Relaxed structures from a DFT study of Ga on Mg's site next to interstitial H in MgO (Fm-3m)

They can include metastable forms, forms that only their symmetry keeps from distorting, and reference structures, such as a clean host or a free molecule. Many lattices were held, and may come from another functional. Learned potentials proposed many of the starting structures, and made any amorphous part.

A supercell with the defect (1 Ga, 1 H, 79 Mg and 80 O atoms, charge -1, net moment 1 μB), relaxed in HSE06:
161
Lattice="4.2038 8.4076 -8.4076 8.4076 8.4076 4.2038 8.4076 -8.4076 4.2038" pbc="T T T"
O 8.404 4.202 -6.304
Mg 4.213 6.313 -6.3
O 6.307 6.292 -6.316
Mg 6.317 8.418 -6.295
O 8.641 10.373 -4.341
O 8.404 2.102 -4.205
Mg 10.514 2.101 -4.203
O 2.12 4.205 -4.183
Mg 4.201 4.203 -4.199
O 6.306 4.196 -4.202
Mg 8.412 4.201 -4.207
O 10.506 4.2 -4.213
O 4.201 6.293 -4.202
Mg 6.309 6.271 -4.202
O 8.422 6.285 -4.207
Mg 10.519 6.297 -4.207
O 6.322 8.284 -4.191
Mg 8.431 8.383 -4.22
O 10.557 8.363 -4.208
Mg 10.572 10.491 -4.219
O 10.521 12.616 -4.201
O 14.73 2.117 -2.224
Mg 6.306 0 -2.099
O 8.408 0.003 -2.104
Mg 10.519 0.007 -2.098
O 12.625 0.011 -2.097
O 2.104 2.101 -2.105
Mg 4.208 2.101 -2.104
O 6.311 2.102 -2.106
Mg 8.41 2.101 -2.109
O 10.499 2.102 -2.116
Mg 12.627 2.112 -2.093
O 4.21 4.2 -2.099
Mg 6.307 4.201 -2.095
O 8.405 4.202 -2.105
Mg 10.504 4.204 -2.108
O 12.58 4.207 -2.133
Mg 14.7 4.227 -2.125
O 6.306 6.285 -2.086
Mg 8.405 6.307 -2.104
O 10.502 6.307 -2.105
Mg 12.608 6.312 -2.104
Mg 16.807 6.303 -2.095
O 14.709 6.354 -2.145
O 8.406 8.407 -2.102
Mg 10.504 8.412 -2.11
O 12.608 8.417 -2.103
Mg 14.709 8.417 -2.113
O 16.812 8.408 -2.09
Mg 8.392 10.518 -2.115
O 10.518 10.512 -2.094
Mg 12.608 10.511 -2.095
O 14.7 10.512 -2.091
Mg 16.802 10.508 -2.092
Mg 10.522 12.621 -2.092
O 12.616 12.612 -2.099
Mg 14.713 12.61 -2.107
O 14.575 4.437 -0.137
Mg 6.308 -2.106 -0.005
O 8.41 -2.085 0.017
Mg 10.513 -2.099 0
Mg 0.008 0.004 0.004
O 2.104 -0.009 -0.014
Mg 4.205 -0.008 -0.008
O 6.311 -0.003 -0.008
Mg 8.409 -0.004 0
O 10.502 -0.005 -0.002
Mg 12.625 0.012 0.008
Mg 2.107 2.102 -0.034
O 4.223 2.1 -0.02
Mg 6.318 2.099 -0.007
O 8.413 2.103 -0.013
Mg 10.48 2.106 -0.003
O 12.492 2.116 0.011
Mg 4.204 4.202 0.003
O 6.309 4.202 0.002
Mg 8.406 4.211 0
O 10.49 4.22 -0.004
Mg 12.586 4.228 -0.019
Mg 16.806 4.191 0.008
Mg 6.302 6.297 0.014
O 8.405 6.306 0.002
Mg 10.498 6.318 -0.004
O 16.822 6.316 0.002
Mg 18.918 6.302 0.009
O 12.564 6.355 -0.004
Mg 14.694 6.369 -0.018
Mg 8.395 8.412 0
O 10.496 8.419 0.001
Mg 12.594 8.419 -0.002
O 14.709 8.423 0.001
Mg 16.82 8.407 0.002
O 18.922 8.408 0.003
Mg 10.5 10.515 -0.002
O 12.61 10.511 0.005
Mg 14.71 10.51 0.002
Ga 14.772 2.159 0.054
H 15.699 3.089 0.986
Mg 6.303 -4.201 2.1
O 8.407 -4.205 2.102
Mg 10.513 -4.199 2.1
Mg 4.204 -2.109 2.093
O 6.308 -2.108 2.096
Mg 8.408 -2.101 2.1
O 10.507 -2.105 2.101
Mg 12.609 -2.108 2.103
O 4.209 -0.032 2.069
Mg 6.312 -0.003 2.099
O 8.414 -0.001 2.099
Mg 10.507 -0.004 2.097
O 12.583 -0.031 2.106
Mg 14.696 -0.024 2.125
Mg 4.23 2.085 2.078
O 6.356 2.099 2.057
Mg 8.416 2.101 2.093
O 10.493 2.104 2.112
Mg 12.589 2.086 2.122
O 4.205 4.203 2.103
Mg 6.307 4.195 2.11
O 8.412 4.208 2.102
Mg 10.51 4.206 2.098
O 12.609 4.204 2.099
Mg 14.72 4.194 2.086
O 6.306 6.294 2.115
Mg 8.407 6.306 2.105
O 10.505 6.306 2.102
Mg 12.613 6.304 2.092
O 14.712 6.316 2.105
Mg 16.824 6.317 2.11
O 18.942 6.328 2.104
O 8.408 8.406 2.107
Mg 10.507 8.404 2.099
O 12.611 8.412 2.1
O 16.905 4.294 2.192
O 14.576 1.963 2.335
O 8.402 -6.307 4.19
Mg 8.406 -4.207 4.197
O 10.512 -4.193 4.184
O 8.412 -2.11 4.196
Mg 10.51 -2.096 4.196
O 12.611 -2.109 4.207
Mg 8.416 -0.013 4.201
O 10.504 0.005 4.198
Mg 12.609 -0.002 4.211
O 8.418 2.103 4.206
Mg 10.501 2.103 4.209
O 16.817 2.103 4.216
Mg 8.411 4.211 4.204
O 10.506 4.206 4.202
Mg 12.613 4.196 4.2
O 14.711 4.208 4.213
Mg 16.821 4.212 4.215
O 8.411 6.31 4.206
Mg 10.512 6.306 4.201
O 12.611 6.297 4.194
O 14.709 -0.045 4.255
O 12.564 2.1 4.253
Mg 14.693 2.084 4.266
Mg 14.712 -0.016 6.319
O 14.708 2.099 6.319
Mg 16.815 2.1 6.306
